When gallium phosphate [I-4, #82] is calculated with r²SCAN (remark: doubtful), the direction-averaged hole mass mh (harmonic mean) is 4.481 mₑ.

We ran GGA-PBEsol on HfTi3O8 [C222, #21] (remark: doubtful) and found that its direction-averaged hole mass mh (harmonic mean) is 2.372 mₑ.

When BaPbTi2O6 [Pmm2] (-0.8% biaxial strain in the (010) plane) is calculated with GGA-PBEsol, the direction-averaged hole mass mh (harmonic mean) is 0.843 mₑ, the total energy per atom referenced to zero strain is 1.317 meV/atom and the average in-plane stress (tensile positive) is -1.764 GPa.

We ran GGA-PBE on Sc2InYN4 [Cmmm, #65] (remark: doubtful) and found that its direction-averaged hole mass mh (harmonic mean) is 0.423 mₑ.

We ran mBJ on SrCdS2O8 [Amm2, #38] (remark: doubtful) and found that its direction-averaged hole mass mh (harmonic mean) is 5.186 mₑ.

We ran GGA-PBEsol on SnGeSiN4 [Pm, #6] ((100) in-plane biaxial strain of -3.6%, no out-of-plane cell relaxation) (remark: doubtful) and found that its direction-averaged hole mass mh (harmonic mean) is 2.300 mₑ.

We ran r²SCAN on LuYAl2O6 [P4/mmm, #123] and found that its direction-averaged hole mass mh (harmonic mean) is 0.750 mₑ.

When W4SeS7 [Cm] (-1% biaxial strain in the (100) plane) is calculated with r²SCAN+D3(BJ), the direction-averaged hole mass mh (harmonic mean) is 0.712 mₑ, the total energy per atom referenced to zero strain is 3.870 meV/atom and the average in-plane stress (tensile positive) is -3.243 GPa.

When GeO2 [P6322] is calculated with LDA, the direction-averaged hole mass mh (harmonic mean) is 2.301 mₑ.

We ran GFN1-xTB (tight binding) on GeSi2N4 [P21/m] (+0.8% uniaxial strain along [001]) and found that its direction-averaged hole mass mh (harmonic mean) is 2.126 mₑ, its total energy per atom referenced to zero strain is 0.496 meV/atom and its uniaxial stress (+ tensile, − compressive) is 1.684 GPa.

We ran RPBE+D3 on a sheet of Bi2Te2S and found that its direction-averaged hole mass mh (harmonic mean) is 0.369 mₑ.

We ran GGA-PBEsol on ZrSn2SiO8 [Cmm2, #35] and found that its direction-averaged hole mass mh (harmonic mean) is 1.674 mₑ.